DFT results

Crystal & Symmetry & Theory & Remark & Formation energy per atom [eV per atom] \\
\hline
Sn₂Si₃C₄Ge & I-4m2 & revTPSS & doubtful: it includes the strain energy of another functional's geometry & 0.4 \\
ScZr2ZnN & P4/mmm & hybrid DFT (HSE06) & - & -1.0 \\